[PBE0-D3(BJ)//ωB97X-D3(BJ)] gas-phase reaction MoOCl4 + Si(OH)2(OSiH3)2 → MoO(OSi(OH)(OSiH3)2)Cl3 + HCl, second reactant: a molecular model of a geminal silanol; surface modeled: silica (remark: not checked against measurements; the new group bends back onto the metal, which a surface may not allow): reaction enthalpy at 298 K = -31.6 kJ/mol
[hybrid DFT (HSE06)] baddeleyite-type hafnium oxide, complex formed by a substitutional Ti impurity at the Hf site and a substitutional N impurity at the O site, energetically preferred configuration in each charge state (remark: not checked against measurements): transition level above valence band (+3/+2) = 1.75 eV, pressure coefficient of the transition level's height above the valence band (+3/+2) = -19 meV/GPa, pressure coefficient of the transition level's depth below the conduction band (+3/+2) = 19 meV/GPa